Calculated properties

r2SCAN+rVV10 predicts that MgS (space group F-43m) has a calculated energy band gap of 4.12 eV. BLYP gives V5Ge (space group Cmmm) a calculated energy band gap of 0.00 eV.